| Formula | Symmetry | Case | Theory | Result |
|---|---|---|---|---|
| ordered CuInS₁.₅Te₀.₅ | C2, no. 5 | - | r²SCAN | lattice constant a 12.78 Å; lattice constant b 5.714 Å; lattice constant c 5.679 Å; density 5.184 g/cm³; mean distance to the nearest neighbour 2.394 Å; β of the conventional cell 116.2 ° |
| Sn₃TeSe₅ | R3, no. 146 | -0.75% (0001) biaxial strain | r2SCAN+rVV10 | lattice constant a 6.662 Å; lattice constant c 19.14 Å; density 5.949 g/cm³; mean distance to the nearest neighbour 2.726 Å; shortest distance from Sn to its first shell of neighbours 2.704 Å; longest distance from Sn to its first shell of neighbours 2.893 Å |
| Pb5SeTe4 | C2/m | +2% biaxial strain in the (010) plane | HSE06 | lattice constant a 15.41 Å; lattice constant b 4.500 Å; lattice constant c 11.39 Å; density 7.851 g/cm³; mean distance to the nearest neighbour 3.211 Å; shortest distance from Se to its first shell of neighbours 3.136 Å |
| InBSb₂ | P-4m2, no. 115 | - | PBEsol | lattice constant a 4.053 Å; lattice constant c 6.172 Å; density 6.046 g/cm³; mean distance to the nearest neighbour 2.463 Å; shortest distance from In to its first shell of neighbours 2.755 Å; longest distance from In to its first shell of neighbours 2.755 Å |